Computed values

With HSE06, we obtain for a substitutional Ge atom (Ge_Au) in body-centered cubic Au (1/32 substitution) a DOS within ~0.4 eV of EF of 0.243 states/eV per atom.
Calculations on the SrTeO4 (010) surface (space group P2/c) (18.1-Å-thick slab) with r²SCAN yield an ionization potential (IP) of 5.81 eV.